crystal & symmetry & method & result \\
\hline
tetragonal SnPd$_3$Sr$_2$Ge$_4$ & P-4m2 & r2SCAN & N_4d(E$_F$) of Sr in states/(eV·Sr atom) 0.27; N_4d(E$_F$) of Pd in states/(eV·Pd atom) 0.22; N_5s(E$_F$) of Sn in states/(eV·Sn atom) 0.049; N_5p(E$_F$) of Sn in states/(eV·Sn atom) 0.14; N_4s(E$_F$) of Ge in states/(eV·Ge atom) 0.055; N_4p(E$_F$) of Ge in states/(eV·Ge atom) 0.38 \\
tetragonal Al$_2$CuIr$_2$NiZr$_2$ & P-4m2 & r2SCAN & Ni quadrupolar coupling magnitude 0.995 MHz; highest Ni NQR frequency 0.501 MHz; Cu-site V$_{zz}$ -0.16 ×10²¹ V/m²; η of the EFG at Cu 0.25; Cu quadrupolar coupling magnitude 0.876 MHz; highest Cu NQR frequency 0.442 MHz \\
tetragonal BiBa$_4$SbO & I4mm & r2SCAN+rVV10 & mean atomic volume 36.6 A^3/atom \\
kojonenite (SnPd$_7$Te$_2$) & - & r2SCAN & Bader partial charge averaged over Pd sites -0.19 e; Bader partial charge averaged over Sn sites 0.84 e; Bader partial charge averaged over Te sites 0.23 e \\
cubic Mn$_8$La$_{21}$C$_{12}$Sb$_7$ & Fm-3m & r2SCAN & average Bader volume per La atom 24.6 Å^3; average Bader volume per Mn atom 14.1 Å^3; average Bader volume per C atom 15.8 Å^3; average Bader volume per Sb atom 46.5 Å^3 \\
C32H28N4NiO8 & P-1 & r2SCAN+rVV10 & C 2p orbital occupancy per atom 2.7; normalized first moment of the occupied C 2p projected density of states about the VBM -5.60 eV; O 2p orbital occupancy per atom 4.8; normalized first moment of the occupied O 2p projected density of states about the VBM -4.11 eV \\
RbKZrBr6 & P-31c & HSE06 & computed minimum direct band gap 4.06 eV; computed E$_{gap}$ with SO coupling 3.97 eV \\
rhombohedral Pd$_4$Zr$_3$ & R-3 & r2SCAN & ΔH$_f$ -0.72 eV atom⁻¹ \\
orthorhombic TiZrMg & Cmcm & r2SCAN & d ln M/d ln V 1.27; K 68.7 GPa \\
tetragonal DySr$_2$NaF$_8$ & I-4m2 & r2SCAN & closest Dy–F contact distance 2.29 Å; closest Na–F contact distance 2.47 Å; closest Sr–F contact distance 2.48 Å \\
monoclinic Fe$_2$MnTe$_3$ & P2$_1$/m & r2SCAN+rVV10 & Mn 3d orbital occupancy per atom 5.5; occupied Mn 3d band center relative to the Fermi level -3.42 eV; Fe 3d orbital occupancy per atom 6.6; occupied Fe 3d band center relative to the Fermi level -3.25 eV; Te 5s orbital occupancy per atom 1.9; occupied Te 5s band center relative to the Fermi level -11.66 eV \\
triclinic Mg$_2$Y$_{13}$ & P-1 & r2SCAN & Mg-site V$_{zz}$ 0.35 ×10²¹ V/m²; η of the EFG at Mg 0.98; Mg quadrupolar coupling magnitude 1.68 MHz; highest Mg NQR frequency 0.445 MHz \\
monoclinic VRhKS$_3$ & P2$_1$/m & r2SCAN & net spin moment 0.00 Bohr magnetons per atom \\
Sc2HfZr & Pmm2 & r2SCAN & average Bader volume per Sc atom 16.2 Å^3; average Bader volume per Hf atom 33.3 Å^3; average Bader volume per Zr atom 29.2 Å^3 \\
CuPtAsO6 & C2/c & r2SCAN+U & size of the spin moment per copper atom with spin-orbit interaction included 0.77 Bohr magnetons; size of the spin moment per platinum atom with spin-orbit interaction included 0.19 Bohr magnetons; total spin magnetization with SOC 1.91 μB per formula unit \\
orthorhombic BiPd$_4$As$_3$ & Imm2 & r2SCAN & density of states at the Fermi energy including spin-orbit interaction 0.43 per eV per atom \\